{"formula": "CaTaNO2", "sg": "I4/mcm", "xc": "r2SCAN+D3(BJ)", "formation enthalpy [eV atom⁻¹]": -2.68}
{"formula": "eta-carbide-type Ti4Cu2O", "case": "manganese dopant on a copper site, 1/8 substitution", "xc": "PBEsol", "DOS near EF (about ±0.4 eV) [states/eV per atom]": 0.905, "spin polarization near EF [%]": -1.99, "total magnetic moment per cell [μB]": 1.445, "maximum local spin moment [μB]": 0.121}
{"formula": "RbGaP", "sg": "C2/m", "case": "silicon dopant on a phosphorus site, 1/12 substitution", "xc": "optB88-vdW", "theoretical HOMO-LUMO energy gap ΔEHL [eV]": 0.000}
{"formula": "VSn2Se6", "sg": "R-3", "case": "nanosheet, 2-layer stack", "xc": "HSE06+D3(BJ)", "remark": "not the ground state; doubtful", "theoretical electronic band gap [eV]": 0.00}
{"formula": "BaHSI", "sg": "P63mc", "case": "lutetium dopant on a barium site, 1/8 substitution", "xc": "PBEsol", "a [Å]": 5.051, "c-axis lattice parameter [Å]": 10.95, "average distance from the dopant site to its 3 nearest neighbors [Å]": 2.673, "lattice volume change on a per-atom basis [%]": -6.429}
{"formula": "Mg2Cd3Se3Te2", "sg": "R3m", "case": "(11-20) surface, 8.8 Å film", "xc": "HSE06", "conduction band minimum below the vacuum level [eV]": 3.69}
{"formula": "PdCo2NiGe2", "sg": "P3m1", "case": "Mn substituting for Ni, 1 in 6", "xc": "HSE06", "DOS near EF (about ±0.4 eV) [states/eV per atom]": 0.238, "spin polarization near EF [%]": -15.36, "maximum local spin moment [μB]": 3.587}
{"formula": "(010)-oriented ordered In0.8Ga0.2As0.8Sb0.2 surface", "sg": "Cm", "case": "6.5 Å thick film", "xc": "r²SCAN", "conduction band minimum below the vacuum level [eV]": 4.45}
{"formula": "ZrW2MoN2", "sg": "P4mm", "xc": "PBEsol", "volume per atom [Å³ per atom]": 12.7}
{"formula": "U4Ir4GaSn", "sg": "P4/m", "xc": "PBEsol", "DOS near EF (about ±0.4 eV) [states/eV per atom]": 2.184, "spin polarization near EF [%]": 33.14, "maximum local spin moment [μB]": 0.608, "ΔH_mix relative to U2Ir2Sn (P4/mbm) and U2Ir2Ga (P4/mbm) [meV atom⁻¹]": -1.098}
{"formula": "NbWV2S8", "sg": "Imm2", "case": "phosphorus dopant on a sulfur site (site 2 of 4), 1/16 substitution", "xc": "rVV10", "DOS near EF (about ±0.4 eV) [states/eV per atom]": 0.498, "total magnetic moment per cell [μB]": 0.000, "maximum local spin moment [μB]": 0.000}
{"formula": "AgF3", "sg": "Pnma", "xc": "PBEsol", "DOS near EF (about ±0.4 eV) [states/eV per atom]": 0.294}
{"formula": "Bi2Sb4Te9", "sg": "P3m1", "case": "tin dopant on an antimony site (site 2 of 4), 1/12 substitution", "xc": "rVV10", "substitution energy E_sub [eV]": -0.12}
{"formula": "RhCoCuAl3", "sg": "C2", "xc": "rMS-RPBEl", "DOS near EF (about ±0.4 eV) [states/eV per atom]": 0.444}
{"formula": "Ti4NiBi2", "sg": "I4/mcm", "xc": "BEEF-vdW", "remark": "doubtful: it includes the strain energy of another functional's geometry", "formation enthalpy [eV atom⁻¹]": -0.24}
{"formula": "Ba2TeH2", "sg": "I4/mmm", "xc": "HISS+SOC", "theoretical lowest direct bandgap [eV]": 2.409}
{"formula": "TaNb2W2Mo", "sg": "Cmmm", "case": "(010) surface, 11.4 Å film", "xc": "r2SCAN+SOC", "work function Φ [eV]": 4.70}
{"formula": "(110)-oriented TiVMoCo surface", "sg": "P4mm", "case": "6.4 Å thick film", "xc": "optB86b-vdW", "work function Φ [eV]": 4.58}
{"formula": "LuCuO3", "sg": "Pnma", "xc": "r²SCAN", "me* [m₀]": 1.21}
{"formula": "Cu4Zn3Al2", "sg": "P-3m1", "case": "(10-10) surface, 7.2 Å film", "xc": "HSE06", "remark": "doubtful: it includes the strain energy of another functional's geometry", "surface energy [J/m2]": 1.18}
{"formula": "Ba3Y2O6", "sg": "I4/mmm", "case": "(101) surface, 4.3 Å film", "xc": "LDA", "conduction band minimum below the vacuum level [eV]": 0.77}
{"formula": "InSbSe", "case": "lead dopant on an antimony site (site 2 of 2) in a sheet, 1/12 substitution", "xc": "PBEsol", "substitution energy E_sub [eV]": 0.98}
{"formula": "HfAuAl", "sg": "P63/mmc", "case": "(11-20) surface, 8.9 Å film", "xc": "r²SCAN", "DOS near EF (about ±0.2 eV) [states/eV per atom]": 0.853}
{"formula": "(001)-oriented Y3Se2S2 surface", "sg": "C2/m", "case": "20.4 Å thick film", "xc": "MACE-MPA-0 (machine-learned potential)", "surface energy [J/m2]": 0.48}